With DD-RSH-CAM, we obtain for Li on the Zn site (Li_Zn) in brannerite-type ZnV₂O₆ a trap level Et − Ev (3+/2+) of 0.39 eV and a trap depth Ec − Et (3+/2+) of 4.48 eV.
Calculations on H at an interstitial site (Hᵢ) in B1 CaO with r²SCAN with HSE06 band edges yield a trap level Et − Ev (+/−) of 3.64 eV and a trap depth Ec − Et (+/−) of 1.67 eV.
With r²SCAN with HSE06 band edges, we obtain for Sr vacancy in SrSnO3 in Cmcm (remark: further charges may be stable) a trap level Et − Ev (−/2−) of 1.78 eV and a trap depth Ec − Et (−/2−) of 2.34 eV.
Calculations on F on S's site in Cu2HfTe2S in C2/m with r²SCAN with HSE06 band edges yield a trap level Et − Ev (+/0) of 0.38 eV and a trap depth Ec − Et (+/0) of 0.03 eV.
With r²SCAN with HSE06 band edges, we obtain for Pb on the Bi site (Pb_Bi) in pucherite (BiVO₄) a trap level Et − Ev (+/−) of 0.95 eV and a trap depth Ec − Et (+/−) of 2.79 eV.
Calculations on N on the Se site (NSe) in Y₃CuGeSe₇ in P6₃ (6c site (0.09, 0.57, 0.75)) with DD-RSH-CAM yield a trap level Et − Ev (0/−) of 0.56 eV and a trap depth Ec − Et (0/−) of 1.76 eV.
With hybrid DFT (HSE06), we obtain for As on the Si site (AsSi) in Bi₂Si₂O₇ in C2/m a trap level Et − Ev (+/−) of 2.27 eV and a trap depth Ec − Et (+/−) of 1.21 eV.
Calculations on Co at an interstitial site (Coᵢ) in Si-I with r²SCAN with HSE06 band edges yield a trap level Et − Ev (+/0) of 0.80 eV and a trap depth Ec − Et (+/0) of 0.35 eV. Experiment gives Si (Fd-3m) a defect level above the valence band of 0.31 eV (for Co, donor, assigned to interstitial Co, site assignment unconfirmed).